{"compound": "intermetallic YTi2Ir2", "system": "film with its surfaces parallel to the (100) planes, about 8 Å thick (on the ordered crystal's own axes)", "method": "DFT (PBEsol)", "near-Fermi-level density of states (DOS, window half-width ≈ 0.2 eV) [states/eV per atom]": 1.282}
{"compound": "La3RuSn", "space_group": "P21/m", "system": "(010) surface, 3.6 Å film", "method": "DFT (PBEsol)", "near-Fermi-level density of states (DOS, window half-width ≈ 0.2 eV) [states/eV per atom]": 1.344}
{"compound": "intermetallic SrAu3", "space_group": "R-3m", "system": "(11-20) surface, 11.7 Å film", "method": "DFT (r2SCAN)", "near-Fermi-level density of states (DOS, window half-width ≈ 0.2 eV) [states/eV per atom]": 0.307}
{"compound": "intermetallic CrRh2", "space_group": "Cmcm", "method": "DFT-LDA", "near-Fermi-level density of states (DOS, window half-width ≈ 0.2 eV) [states/eV per atom]": 0.895}